According to DFT-PBEsol, CdZn$_3$HfSrSb$_4$ in Pm, #6 (remark: doubtful: the cell and its end members may not have kept one structure) has a mixing enthalpy with respect to P2/m SrHfZn$_4$Sb$_4$ and P2/m SrHfCd$_4$Sb$_4$ of 3.003 meV/atom.